Calculated properties

orthorhombic AuSb2 (#58) | DFT (PBEsol) | DOS within ~0.4 eV of E_F: 0.419 states/eV per atom | Γ-point frequency of the computational cell's topmost phonon branch: 165.9 cm-1
Ta4Ni7Ir (C2/m) | r²SCAN+rVV10 | DOS within ~0.4 eV of E_F: 0.930 states/eV per atom | enthalpy of mixing ΔH_mix from the Cmmm end members TaIr2 and TaNi2: -16.71 meV/atom
monoclinic Al4As3Ga2N3 (#8), uniaxial strain ∥ [100]: -0.8% | r2SCAN meta-GGA | DOS within ~0.4 eV of E_F: 0.050 states/eV per atom
tetragonal Cr2Ir5Ru (#139) | DFT (PBEsol) | DOS within ~0.4 eV of E_F: 0.808 states/eV per atom | spin polarization near the Fermi level: 29.59 % | G_VRH: 235.6 GPa | Young's modulus (Voigt–Reuss–Hill average): 575.0 GPa | Γ-point frequency of the computational cell's topmost phonon branch: 244.2 cm-1 | maximum local spin moment: 1.465 Bohr magnetons
LaGdCo6B4 (P6/mmm) | HISS | DOS within ~0.4 eV of E_F: 0.158 states/eV per atom | spin polarization near the Fermi level: 7.35 % | maximum local spin moment: 7.146 Bohr magnetons
orthorhombic As3Sn (#25) | BEEF-vdW | DOS within ~0.4 eV of E_F: 0.394 states/eV per atom
orthorhombic Ag3La4Pt2Zn3 (#42) | HSE06 hybrid DFT | DOS within ~0.4 eV of E_F: 0.574 states/eV per atom
monoclinic BC3Nb3Ta (#8) | WC | DOS within ~0.4 eV of E_F: 0.353 states/eV per atom
Mg2HfZr7Zn2 (I4mm), +1% uniaxial strain along [001] | DFT (PBEsol) | DOS within ~0.4 eV of E_F: 0.940 states/eV per atom | E(ε) − E(0): 0.190 meV/atom | uniaxial tensile stress (negative in compression): 0.272 GPa
Mg3Hf3NiPd5 (Cmm2), at 8 GPa | HSE06 hybrid DFT | DOS within ~0.4 eV of E_F: 0.434 states/eV per atom
TaNbPt2S6Se2 (Cm), -4.5% biaxial strain in the (001) plane | GFN1-xTB (tight binding) | DOS within ~0.4 eV of E_F: 0.504 states/eV per atom | E(ε) − E(0): 22.66 meV/atom | average of the two in-plane principal stresses (tension taken as positive): -5.054 GPa
tetragonal Au2InY (#139) | HSE06 hybrid DFT | DOS within ~0.4 eV of E_F: 0.346 states/eV per atom
Lu4SiGe3S4 (I-42m) | DFT (PBEsol) | DOS within ~0.4 eV of E_F: 0.308 states/eV per atom | G_VRH: 61.54 GPa | Young's modulus (Voigt–Reuss–Hill average): 151.5 GPa | Γ-point frequency of the computational cell's topmost phonon branch: 315.3 cm-1 | enthalpy of mixing ΔH_mix from the P4/nmm end members LuGeS and LuSiS: 2.633 meV/atom | ν_H: 0.231
Zr2Sn (P4/nmm) | r2SCAN meta-GGA | DOS within ~0.4 eV of E_F: 0.774 states/eV per atom | Γ-point frequency of the computational cell's topmost phonon branch: 241.5 cm-1
AlB2-type CaSi2 (P6/mmm) | r²SCAN-L | DOS within ~0.4 eV of E_F: 0.498 states/eV per atom
rhombohedral ordered In0.5Ga0.5As (#166) | mBEEF | DOS within ~0.4 eV of E_F: 0.046 states/eV per atom
cubic In4Mn (#229) | DFT (PBEsol) | DOS within ~0.4 eV of E_F: 0.358 states/eV per atom | Γ-point frequency of the computational cell's topmost phonon branch: 262.9 cm-1 | maximum local spin moment: 2.022 Bohr magnetons
monoclinic GeHf2SiZr2 (#5) | WC | DOS within ~0.4 eV of E_F: 0.548 states/eV per atom
hexagonal B8Cr3V (#191) | HSE06 hybrid DFT | DOS within ~0.4 eV of E_F: 0.198 states/eV per atom | spin polarization near the Fermi level: 15.22 % | maximum local spin moment: 2.421 Bohr magnetons | enthalpy of mixing ΔH_mix from the P6/mmm end members VB2 and CrB2: 2.118 meV/atom
orthorhombic Al8CdMgSr2 (#71) | HSE06 hybrid DFT | DOS within ~0.4 eV of E_F: 0.399 states/eV per atom
monoclinic B2NbTaW2 (#6) | DFT (PBEsol) | DOS within ~0.4 eV of E_F: 0.407 states/eV per atom | Γ-point frequency of the computational cell's topmost phonon branch: 743.5 cm-1
rhombohedral Ge3Sb2SeTe5 (#160) | r²SCAN+rVV10 | DOS within ~0.4 eV of E_F: 0.274 states/eV per atom
tetragonal Ag3AuIn2Y2 (#115) | TM | DOS within ~0.4 eV of E_F: 0.359 states/eV per atom | enthalpy of mixing ΔH_mix from the Fm-3m end members YAg2In and YAu2In: -5.452 meV/atom
orthorhombic BaGe6Pt2Sr (#38) | DFT-LDA | DOS within ~0.4 eV of E_F: 0.329 states/eV per atom
tetragonal CCo2FeSc (#123) | DFT-LDA | DOS within ~0.4 eV of E_F: 0.850 states/eV per atom | spin polarization near the Fermi level: -6.63 % | maximum local spin moment: 0.144 Bohr magnetons
tetragonal Si4TiW (#129) | DFT (PBEsol) | DOS within ~0.4 eV of E_F: 0.381 states/eV per atom | G_VRH: 124.5 GPa | Young's modulus (Voigt–Reuss–Hill average): 305.2 GPa | elastic stiffness c11: 262.9 GPa | elastic stiffness c12: 185.4 GPa | elastic stiffness c13: 98.81 GPa
ZrTa2Rh9 (P-3m1), -2% uniaxial strain along [11-20] | DFT (PBEsol) | DOS within ~0.4 eV of E_F: 0.674 states/eV per atom | E(ε) − E(0): 8.187 meV/atom | uniaxial tensile stress (negative in compression): -9.219 GPa
monoclinic Se4SnTaTe2Zr (#8) | DFT (PBEsol) | DOS within ~0.4 eV of E_F: 0.372 states/eV per atom | G_VRH: 15.11 GPa | Young's modulus (Voigt–Reuss–Hill average): 37.26 GPa | Γ-point frequency of the computational cell's topmost phonon branch: 237.0 cm-1 | ν_H: 0.233 | longitudinal wave velocity of the polycrystalline aggregate: 2.539 km s⁻¹
tetragonal Co4MoSi6W (#139) | DFT-LDA | DOS within ~0.4 eV of E_F: 0.729 states/eV per atom
triclinic Al2O3S5W2 (#1) | r2SCAN meta-GGA | DOS within ~0.4 eV of E_F: 0.267 states/eV per atom | G_VRH: 46.75 GPa | Young's modulus (Voigt–Reuss–Hill average): 121.5 GPa | Γ-point frequency of the computational cell's topmost phonon branch: 849.3 cm-1 | enthalpy of mixing ΔH_mix from the P21/c end members WAlO4 and WAlS4: 83.83 meV/atom | ν_H: 0.300
trigonal CSi3 (#156), under 12 GPa pressure | HSE06 hybrid DFT | DOS within ~0.4 eV of E_F: 0.260 states/eV per atom
trigonal C6Si5V (#156) | HSE06 hybrid DFT | DOS within ~0.4 eV of E_F: 0.056 states/eV per atom | spin polarization near the Fermi level: 91.38 % | maximum local spin moment: 0.857 Bohr magnetons